hydroxylated (010) face of beta-Ga2O3 bearing 5.8 terminal and 5.8 bridging OH groups per square nanometer, surface Ga atom (bonded to 5 O, and to Br of the adsorbate; 1.7 Å below the adsorbate-free surface's top heavy atom) beside reacted HBr (split into Br (on Ga) and H (on O)), θ = 0.73 nm⁻²; r2SCAN+rVV10 (remark: other products may be lower); d_min(Ga–O): 1.91 Å; longest Ga–O bond length: 2.13 Å; surface–adsorbate Ga–Br bond length: 2.65 Å